Calculated properties

Calculations on the gas-phase dissociation GaMeBr → GaBr + CH3 with r2SCAN-D4//ωB97X-D3(BJ) (remark: not checked against measurements) yield a BDE at 0 K of 0.89 eV.
Calculations on gas-phase IrI(CO)3 fragmenting into Ir(CO)3 and atomic iodine with ωB97M-V//ωB97X-D3(BJ) (remark: not checked against measurements) yield a BDE at 0 K of 2.97 eV.
With r2SCAN-D4//ωB97X-D3(BJ), we obtain for the reaction FeH(CO)2(g) → FeH(CO)(g) + CO(g) (remark: not checked against measurements; a ground state's spin is unsure) a BDE at 0 K of 0.96 eV.
Calculations on the gas-phase dissociation SiH2(vinyl) → SiH2 + C2H3 with B2GP-PLYP-D3(BJ)//ωB97X-D3(BJ) (remark: not checked against measurements) yield a BDE at 0 K of 3.25 eV.
With B2GP-PLYP-D3(BJ)//ωB97X-D3(BJ), we obtain for the gas-phase dissociation TiCl(NH2)3 → Ti(NH2)3 + Cl (remark: not checked against measurements) a BDE at 0 K of 4.63 eV.
With r2SCAN-D4//ωB97X-D3(BJ), we obtain for the gas-phase dissociation Ru(MeCp) → Ru + MeCp (remark: not checked against measurements; an atom's spin-orbit lowering may be too small) a BDE at 0 K of 3.07 eV.
With PBE0-D3(BJ)//ωB97X-D3(BJ), we obtain for gas-phase TaH2F3 fragmenting into TaHF3 and atomic hydrogen (remark: not checked against measurements) a BDE at 0 K of 2.73 eV.
Calculations on the gas-phase dissociation SnMe3(OH) → SnMe3 + OH with r2SCAN-D4//ωB97X-D3(BJ) (remark: not checked against measurements) yield a BDE at 0 K of 3.94 eV.
Calculations on gas-phase Ta(O)H2 fragmenting into TaH2 and atomic oxygen with ωB97M-V//ωB97X-D3(BJ) (remark: not checked against measurements; a ground state's spin is unsure) yield a BDE at 0 K of 8.40 eV.
With PBE0-D3(BJ)//ωB97X-D3(BJ), we obtain for the gas-phase dissociation Ni(allyl)2 → Ni(allyl) + allyl (remark: not checked against measurements) a BDE at 0 K of 3.27 eV.
With B2GP-PLYP-D3(BJ)//ωB97X-D3(BJ), we obtain for gas-phase RhBr2 fragmenting into RhBr and atomic bromine (remark: not checked against measurements) a BDE at 0 K of 2.42 eV.
With CCSD(T)//ωB97X-D3(BJ), we obtain for the gas-phase dissociation Si(vinyl)2 → Si(vinyl) + C2H3 (remark: not checked against measurements) a BDE at 0 K of 3.63 eV.